zinc-blende boron nitride, C–C defect pair (C_N–C_N), charge +1, spin 1/2, about C2v symmetry, nucleus: B with 4 N at 1.54 to 1.56 Å, 3.83 Å from the atom with the most spin, mean of 2 alike by r2SCAN on HSE06 geometries (remark: in a test radical the isotropic part was over 25% off the all-electron value) -> isotropic ¹¹B hyperfine coupling a 1.22 MHz, axial ¹¹B hyperfine coupling b (A∥ = a + 2b) 1.80 MHz